Simulation summary

Pb$_{16}$PdZr$_{4}$Ti$_{11}$O$_{48}$ (I4mm) / r2SCANh / density ρ: 8.02 g/cc
distrontium cerate (Pbam) / r2SCAN / density ρ: 5.51 g/cc / E$_{coh}$: 6.04 eV/atom
V4Mn3Co (Im-3m) / r2SCAN / density ρ: 7.15 g/cc / ΔE vs. competing phases: 50 meV per atom / E$_{coh}$: 4.30 eV/atom / total DOS at the Fermi energy: 0.48 per eV per atom
Pb$_{2}$Ac$_{2}$O$_{7}$ (Imma) / r2SCAN+rVV10 / density ρ: 9.37 g/cc / ΔE vs. competing phases: 51 meV per atom / E$_{coh}$: 5.39 eV/atom
HfTi3N4 (P63/mmc) / r2SCAN / density ρ: 7.84 g/cc / ΔE vs. competing phases: 34 meV per atom / E$_{coh}$: 6.85 eV/atom / total DOS at the Fermi energy: 0.36 per eV per atom
ScHfN$_{2}$ (P4/mmm) / r2SCAN / density ρ: 9.14 g/cc / ΔE vs. competing phases: -5 meV per atom / E$_{coh}$: 7.10 eV/atom / total DOS at the Fermi energy: 0.21 per eV per atom
CaPbV2O8 (C2) / r2SCAN / density ρ: 4.97 g/cc / ΔE vs. competing phases: 94 meV per atom / E$_{coh}$: 5.38 eV/atom
La$_{3}$NTe (P6$_{3}$/mmc) / r2SCAN+rVV10 / density ρ: 7.34 g/cc / ΔE vs. competing phases: 98 meV per atom / E$_{coh}$: 5.30 eV/atom / total DOS at the Fermi energy: 0.52 per eV per atom